Simulation summary

[r²SCAN] tetragonal SrMoO4, +3% isotropic strain within the (100) plane: energy relative to the unstrained structure = 8.439 meV per atom, mean in-plane stress σ∥ (positive = tensile) = 2.984 GPa
[GGA-PBEsol] MgZn2O3 (No. 156), +2% isotropic strain within the (0001) plane: energy relative to the unstrained structure = 7.062 meV per atom, mean in-plane stress σ∥ (positive = tensile) = 4.880 GPa
[HSE] Sr2PtAl (No. 160), +2% strain applied along the [11-20] axis (remark: doubtful): energy relative to the unstrained structure = 1.761 meV per atom
[rev-vdW-DF2] TiSnS4 (No. 164), +1.5% isotropic strain within the (0001) plane: energy relative to the unstrained structure = 4.362 meV per atom, mean in-plane stress σ∥ (positive = tensile) = 2.216 GPa